{"formula": "Pd diffusion along the Σ5(310)[001] STGB in fcc Cu", "xc": "PBEsol", "remark": "the same calculation in r2SCAN missed its lab check", "segregation energy relative to the most stable site in bulk Cu (negative = favourable) [eV]": -0.46}
{"formula": "Cl diffusion along the coincidence interface of Cu(001) with TiN(001)", "case": "matched at 13:9 surface cells, rotated by 33.7°, TiN strained by 1.5% and 1.5%", "xc": "RPBE", "remark": "the same calculation in r2SCAN missed its lab check; an idealized interface", "segregation energy relative to the most stable site in bulk Cu (negative = favourable) [eV]": -1.69}